First-principles data

formula & space group & case & method & magnetic moment per atom [μB per atom] & measured \\
\hline
MnVSe$_4$ & #10 & - & PBEsol+SOC & 0.68 & - \\
L21 Co$_2$FeSi & - & -3.6% strain applied along the [001] axis & DFT-HSE06 & 1.50 & unstrained Co2FeSi (L2_1, Fm-3m): saturation moment per atom = 1.5 μB (ordered bulk samples) \\
CuSiS$_3$ & #12 & - & DFT-HSE06 & 0.20 & - \\
TiNi2Si2 & P4/mbm & - & DFT-HSE06 & 0.06 & - \\